Calculated properties

bare TiN(100) slab, reaction WF6 → WF5* + F* at a full inhibitor layer of aniline (bound by aniline → C6H6N* + ½ H2; 4.5 per nm²), less one molecule per cell,, 1.78 nm² cell; optB88-vdW//r2SCAN+rVV10 (remark: not checked against measurements); ΔE_r for forming the adsorbed products from the non-interacting reactants: -3.30 eV
the reaction NH2N* → NH2* + N* on Mo(110); rev-vdW-DF2 (remark: not checked against measurements); reaction energy for separately adsorbed reactants and products: -1.86 eV
reaction TiBr4* + H* → TiBr3* + HBr* on Al-terminated γ-TiAl(110); r2SCAN+rVV10//rev-vdW-DF2 (remark: this method puts whole depositions too far uphill; the energy of spin polarization is rev-vdW-DF2's; the slab's lower magnetic state isn't used); reaction energy for separately adsorbed reactants and products: 2.17 eV
SiH2I2* → SiHI2* + H* on Co/Si-terminated CoSi(100); r2SCAN+rVV10//rev-vdW-DF2 (remark: not checked against measurements; an adsorbate has partly split; the slab's lower magnetic state isn't used); reaction energy for separately adsorbed reactants and products: -0.28 eV